| formula | system | functional | remark | quadrupole coupling eQVzz/h of ⁹¹Zr [MHz] |
|---|---|---|---|---|
| monoclinic zirconia | Ir atom occupying a Zr lattice site (IrZr), charge +1, spin 1, about C1 symmetry, nucleus: Zr with 7 O at 2.04 to 2.39 Å, 3.37 Å from the atom with the most spin | PBEsol on HSE06 geometries | not checked against measurements; the ground state is unsure | -28.8 |